Calculated properties

compound	case	functional	result	measured
GaN (gallium(III) nitride)	+3% biaxial (101̄0) strain at constant perpendicular cell length	PBE0	calculated lowest direct bandgap 3.332 eV; strain energy 28.87 meV per atom; mean biaxial stress (tension positive) 12.77 GPa	unstrained GaN (wurtzite, P63mc): band gap = 3.4 eV (at Γ)
CdSb-type zinc monoarsenide	uniaxial strain ε = -2.4% along [010]	SOGGA	calculated lowest direct bandgap 0.636 eV	-